DFT results

With r2SCAN ΔSCF on r2SCAN+rVV10 geometries, we obtain for a surface Ta atom (bonded to 5 N, and to C of the adsorbate; 0.5 Å below the adsorbate-free surface's top heavy atom) beside intact adsorbed acetone on bare cubic TaN(100), distorted (coverage 0.65 per nm²) (remark: its lab check passed, but had no case like this; the thin slab distorts; the surface is metastable, as it has a lower form; the slab is probably too thin, so it may be 0.4 eV off) a ΔEB(Ta 4f7/2) relative to the substrate line of -0.45 eV, a ΔBE_initial(Ta 4f7/2) vs. substrate peak of -0.56 eV and a Ta 4f7/2 final-state shift vs. the substrate line of 0.11 eV.
Calculations on the reaction Ru(CH2CHCH2)2(cod)* → Ru(CH2CHCH2)(CH2CCH2)(cod)* + H* on Ru(0001) precovered with 7.5 CO per nm² (1.59 nm² cell, cod: 1,5-cyclooctadiene) with harmonic transition-state theory on RPBE//rev-vdW-DF2 (remark: any barrier to entering the layer is left out; may be too fast, as any rise to the separated fragments isn't counted) yield a log10 γ (reaction probability per gas-phase collision with the surface, no blocking by the layer, 300 °C) of -21.9.
With ωB97X-D3(BJ), we obtain for the gas-phase ligand exchange Rh(acac)(cod) + SiH3N(CH3)2 → Rh(N(CH3)2)(cod) + SiH3OC(CH3)(CHC(CH3)(O)) (acac: acetylacetonate, cod: 1,5-cyclooctadiene) a first reactant's reacting Rh–O bond length of 2.05 Å, a Mayer bond order of the reacting Rh-O bond in the first reactant of 0.70, a first reactant's Hirshfeld charge on rhodium of 0.34 e, a second reactant's reacting Si–N bond length of 1.72 Å, a Si–N Mayer bond order in the second reactant (reacting bond) of 1.11 and a Hirshfeld partial charge on the Si atom of the second reactant of 0.34 e.
Calculations on conversion of the ring species cyclo[C(CH3)CH2CH2CH2CH]* to cyclo[C(CH3)CH2CH2CHCH]* with release of H* onto Hf/N-terminated HfN(100) with harmonic transition-state theory on RPBE//rev-vdW-DF2 (remark: the reactant is unbound in this method, so this means little) yield a log10(k1/s⁻¹), forward step, T = 200 °C of 4.2, a log10(k1/s⁻¹), forward step, T = 300 °C of 5.7 and a log10(k1/s⁻¹), forward step, T = 400 °C of 6.9.
With PBEsol on r2SCAN geometries, we obtain for Pt migration by the vacancy mechanism in HfC (space group Fm-3m) (on Hf's site, paired with a vacancy of Hf) (remark: not checked against measurements) a solute–vacancy binding enthalpy at 0 K (positive when the pair is bound) of 2.67 eV.
With r2SCAN + Landauer transport, we obtain for θ-CuAl2 symmetric tilt grain boundary (112)[1-10] with substitutional Sn on Al sites (boundary loaded with 1.21 solute atoms per nm²) (remark: this method missed its lab check on pure metals' clean boundaries; may include another fault beside the boundary; a lower structure may exist; may not be converged) a solute contribution to the specific grain boundary resistance of 0.012 fΩ m², an AR of 0.600 fΩ m², a mean electron reflection probability of 37.4 % and an areal Landauer conductance of 0.6230 ×10¹⁵ S/m².
Calculations on RuCl2(CO)3* → RuCl(CO)3* + Cl* on a RuSi(110) slab (CsCl type, Ru/Si-terminated) with a preadsorbed I coverage of 4.1 nm⁻² (cell cross-section 0.97 nm^2) with RPBE//rev-vdW-DF2 yield an energy barrier for the surface reaction from the adsorbed initial state of 1.00 eV.
With HSE, we obtain for interstitial C near the interface of SiO2 on the polar faces of 4H-SiC (model 3) (0.6 Å into the amorphous SiO2 from interface 2, the C face, (000-1), of 4H-SiC against SiO2, bonded to 1 C + 1 O at charge +2, bonded to 1 C + 1 H + 2 Si at charge -2, Fermi level at the VBM of 4H-SiC, against graphite) (remark: one site in one model; includes a wider rearrangement of the stack; the defect moves or rebonds away from this site; not checked against measurements) a formation energy, charge state -1 of 5.68 eV.
Calculations on a substitutional Nb impurity in alpha-Ge with r2SCAN with HSE06 band edges (remark: a further charge may be stable; this method missed its lab check) yield a maximum stable charge state of 0.00 e and a lower end of the stable charge-state range of -1 e.
Calculations on an O atom (neighbours Ga at 1.81 Å (which has 5 O), Ga at 1.84 Å (4 O), Zn at 2.06 Å (4 O)) in amorphous Ga-Zn oxide (Ga:Zn = 1:1) (defect-free, quenched sample 3, 1 eV broadening, energy scale calibrated to ZnO's measured peak) with r2SCAN with a full core hole (remark: not checked against measurements; a learned potential made the glass) yield a σ_peak (O K-edge absorption, 1st of 3 peaks) of 0.92 Mb, a maximum cross-section σ_max of O K-edge absorption peak 2 of 3 of 1.27 Mb and an O K-edge absorption cross section at the 3rd of 3 peaks of 0.43 Mb.
With r²SCAN, we obtain for fluorine trapped by the iridium vacancy in orthorhombic IrSi (space group Pnma) (F adjacent to 1 Si and 1 Ir, including the cost of creating the Ir vacancy, relative to gas-phase F2 and pure iridium) (remark: not checked against measurements) an energy of solution ΔE_sol (ZPE not included) of -0.07 eV and a dissolution energy including zero-point vibrational energy of -0.04 eV.
Calculations on the band of the O-H stretch of OH bonded to Hf (one mode per cell) at the reacting site after the step Hf-O-H* + TiCl4 → Hf-O-TiCl3* + HCl (earlier: HfCl4 binds at O-H and loses Cl as HCl, then H2O replaces the grafted group's Cl with OH, releasing HCl (three times)) on SiO2(101) (α-cristobalite, 4.9 single silanols/nm²) (supercell cross-section 1.6 nm²) with rev-vdW-DF2 (remark: the product may have lower forms) yield a mean length of the bonds involved in the stretch of 0.969 Å.
Calculations on a •N≡Ga3 dangling bond with an added F, near the interface of Si3N4 on polar-face GaN (1.0 Å into the GaN from its (000-1) nitrogen-face interface with Si3N4 (interface 2)) with r²SCAN (remark: one site in one model; the site was built around H, so may be tight; a lower structure may be missing; a nearby site is lower; a lower state of another sort isn't counted; not checked against measurements) yield an Eb (>0 bound) vs. interstitial F at 4.9 Å in GaN, EF = E_VBM(GaN) of 2.28 eV.
With r2SCAN+rVV10, we obtain for a single B adatom on monolayer h-BN (remark: this method missed its lab check on barriers) a hopping diffusion barrier E_hop along the lowest-barrier direction of 0.298 eV.
With rev-vdW-DF2, we obtain for CHC adsorbed on Rh(111) precovered with 4.0 C per nm² (1.01 nm² cell) a Bader charge on the adsorbate (net) of -0.38 e, a ΔWF on adsorption of -0.29 eV and a maximum harmonic vibrational wavenumber of the adsorbate of 3158 cm^-1.
With RPBE//r2SCAN+rVV10, we obtain for the reaction O-InEt2* + H2O → O-InEt(OH)* + C2H6 (co-reactant's ligand exchange; following O-H* + InEt3 → O-InEt2* + C2H6; the grafted In is bonded to one O and one OH of the surface) on hydroxylated (0001) surface of wurtzite-type ZnO, bearing 5.6 bridging OH groups per square nanometre (periodic surface cell, 1.08 nm²) (remark: r2SCAN+rVV10 missed its lab check on barriers; a higher saddle may lie on the way; the barrier may be largely the molecule's release from another site; the polar slab has an unscreened field; the saddle covers only a later part of the step; the saddle covers only part of the step) an energy barrier of the reverse surface reaction, from adsorbed products of 1.81 eV.